LC-ωPBE-D3(BJ)/SMD//B3LYP-D4 predicts that the aqueous cleavage of the Si-O bond of Si(OH)3-OH by HO2⁻ (keeping its O-O bond) (extra explicit waters: 3, etchant: 1 M, mechanism: associative) (remark: this method missed its lab check) has a Gibbs energy change ΔG for forming the prereaction complex from the separated reactants at 25 °C of -6.9 kJ mol⁻¹, a free energy of the Si–O bond-forming transition state TS1 relative to the isolated reactants at 25 °C of 34.4 kJ mol⁻¹, a ΔG of the adduct intermediate with respect to the separate reactants at 25 °C of 14.8 kJ mol⁻¹, a Gibbs free energy of TS2 (Si–O bond cleavage with H transfer) relative to the separated reactants at 25 °C of 52.1 kJ mol⁻¹ and a relative Gibbs energy of the post-reaction complex (25 °C, separated reactants as zero) of 5.9 kJ mol⁻¹.